First-principles data

titanium disilicide (Cmcm), B bound to the Si vacancy, minimum-energy V_Si site, B neighbors: 2 Si + 6 Ti, incl. E_f(V_Si), μ_B from B2H6 consumed and H2 formed, μ_Si from elemental Si
functional: r2SCAN
remark: not checked against measurements
dissolution energy neglecting zero-point vibrations: 0.45 eV
ZPE-corrected solution energy: 0.09 eV

amorphous oxide of In and Zn in the atomic ratio 2:1, In atom (bonded to 5 O at 2.08 to 2.22 Å), no defects, quench #5
functional: r2SCAN
remark: such values missed their lab check, which had only other elements; a learned potential made the glass
QCC C_Q for In-115: 124 MHz
η (EFG): 0.61

amorphous InGaZnO4 quenched at 270 K/ps, O atom (neighbours Ga at 1.92 Å (which has 5 O), Zn at 1.94 Å (4 O), Zn at 2.08 Å (5 O), In at 2.36 Å (6 O)), no defects, quench #7, broadening = 1 eV, energy calibrated to expt. ZnO peak
functional: LAK with a full core hole on r2SCAN geometries
remark: not checked against measurements; a learned potential made the glass
O K-edge XANES peak height (absolute cross section, peak 1 of 3): 1.08 Mb
X-ray absorption cross-section σ at the 2nd of 3 O K-edge peaks: 0.67 Mb
O K-edge absorption cross section at the 3rd of 3 peaks: 0.65 Mb

VN (P-6m2), Ga on V's site
functional: optB86b-vdW on r2SCAN geometries
remark: not checked against measurements
dissolution energy of Ga with elemental bulk Ga and V as reference states: 4.77 eV

pre-reactive complex for the protonolysis reaction Mo(NH2)F5 + NH3 → Mo(NH2)2F4 + HF in the gas phase, in the singlet electronic state
functional: PW6B95-D3(BJ)//ωB97X-D3(BJ)
remark: not checked against measurements
enthalpy change from the free reactants at 298 K: -68.1 kJ/mol

single Ga adatom on H-terminated Si(111) (one H per surface Si atom)
functional: transition-state theory on rev-vdW-DF2 with r2SCAN+rVV10's prefactor
remark: the same calculation in r2SCAN+rVV10 missed its lab check on barriers
hopping rate per path in the easiest direction at 25 °C: 6.2e+10 s⁻¹

reactant complex of the gas-phase abstraction Ta((CH3)3CN)(N(CH3)2)3 + CH3 → Ta((CH3)3CN)(CH3NCH2)(N(CH3)2)2 + CH4, multiplicity: doublet
functional: r2SCAN-D4//ωB97X-D3(BJ)
remark: not checked against measurements
enthalpy change from the free reactants at 298 K: -4.1 kJ/mol

hydroxylated α-cristobalite SiO2(101) (single silanols, 4.9 OH/nm²), band of the torsion of OH bonded to Hf (mixed with the skeletal bend at Hf bonded to Cl and four O; the lower in wavenumber of 2 such; one mode per cell) at the reacting site before the step O-HfCl(OH)2* + H2O → O-Hf(OH)3* + HCl (earlier: HfCl4 binds at O-H and loses Cl as HCl, then H2O replaces the grafted group's Cl with OH, releasing HCl (twice)), 1.6 nm² per periodic cell
functional: PBEsol
remark: not checked against measurements; less sure, as it couples to atoms that were held
out-of-plane IR intensity per cell: 45 km/mol

AcOH/Re(0001) (clean surface), coverage 0.95 per nm², reacted: split into C2H4O (on Re) and O (on Re), 1 C-O bond opened
functional: r2SCAN+rVV10
remark: this method missed its lab check; other products may be lower
ΔE_ads, reactive, from the gas phase (exothermic < 0): -2.06 eV

β-trisilicon tetranitride, B-C pair (B_{Si}–C_{N}), N site surrounded by 3 Si atoms averaging 1.73 Å away, m_tot(q = +1) = 1 μB, m_tot(q = 0) = 0 μB
functional: HISS
remark: the carrier changes its orbital on the way; such barriers missed their lab check, and real ones can be far lower
activation barrier for capture of a hole at charge 0, Marcus model: 0.00 eV

near-interfacial O_i defect in the Al2O3-on-4H-SiC(0001) structure, 5.2 Å into the amorphous Al2O3 from interface 2, the C face, (000-1), of 4H-SiC against Al2O3, bonded to 2 Al at charge 0, bonded to 3 Al at charge -2
functional: HSE06
remark: one site in one model; the defect moves or rebonds away from this site; its depth differs with its charge; this method missed its lab check; includes rebonding
mass-weighted displacement ΔQ between charge states 0 and -2: 18.3 amu^½ Å

fluorinated monoclinic HfO2(-111) surface at a F coverage of 18.3 nm⁻², reaction Hf(hfac)4* → Hf vacancy + Hf(hfac)4(g) at a top Hf atom (originally bonded to 6 F; already out on the surface, 6.3 Å from its lattice site), reconstructed surface, 1.31 nm² cell
functional: rev-vdW-DF2//r2SCAN+rVV10
remark: not checked against measurements; crowded by its periodic images; the surface has many rebuilt forms, and lower ones may exist; the surface is metastable, as it has a lower form
desorption energy of the volatile etch product: 1.68 eV

F dopant at the O site of amorphous Ga-Zn-O with cation ratio Ga:Zn = 1:2, in place of an O atom that was bonded to Ga at 1.89 and 1.95 Å and Zn at 2.09 and 2.15 Å, Fermi level at the bottom of the conduction band, with 1/2 F2 and 1/2 O2 as references
functional: HSE06
remark: a learned potential made the glass; not checked against measurements; one site in one model; may include the glass's own relaxation
E_f (q = +1): -0.36 eV
E_f (q = -1): -0.05 eV

gaseous Fe(C6H6)(C4H6), name: (benzene)(butadiene)iron
functional: ωB97M-V without VV10//ωB97X-D3(BJ)
electric dipole moment: 2.39 D

oxidation of the Si-H bond in the SiGeSn cluster model Si(SiH3)(SnH3)(OH)-H by aqueous peracetic acid, stepwise oxidative pathway, 1 M etchant, 3 added explicit waters
functional: PBE0-D3(BJ)/SMD//B3LYP-D4
remark: this method missed its lab check
largest free energy barrier at 25 °C measured from the reactants or any preceding minimum: 81.7 kJ/mol
log10(k_Eyring/s⁻¹) per bond at 25 °C with 1 mol/L etchant: -1.5

adsorbate-free rutile-type SnO2(110), ordered monolayer of the amine C12H27N (R-NH2 → RNH2*, R = dodecyl), 3.11 molecules per square nanometre, with 2 in the computational cell
functional: rev-vdW-DF2
remark: this kind of calculation missed its lab check; sensitive to the slab's thickness; such tilts were far too large
average tilt of the tails away from the perpendicular to the surface: 59 °